First-principles data

A Ga atom (bonded to 5 O; 3.57 Å from the defect) at an O vacancy (charge 0; the missing O was bonded to 1 Ga and 3 Zn; nearest metals Ga at 1.6 Å, Zn at 1.8 Å, Zn at 1.8 Å, Zn at 3.1 Å and Ga at 3.4 Å) in non-crystalline InGaZnO4 formed by cooling at 3 kelvin per picosecond was studied in DFT-r2SCAN (remark: such values missed their lab check; a learned potential made the glass), where its ⁷¹Ga quadrupolar coupling constant C_Q equals -9.8 MHz and its asymmetry η_Q of the quadrupole coupling tensor equals 0.56.